Calculated properties

a-InGaZnO4 (low density, 4.75 g/cc), In atom (bonded to 5 O at 2.03 to 2.20 Å), defect-free quenched configuration #2
functional: r²SCAN with semicore states
remark: such values missed their lab check, which had only other elements; a learned potential made the glass
quadrupole coupling constant C_Q of ¹¹⁵In: -293 MHz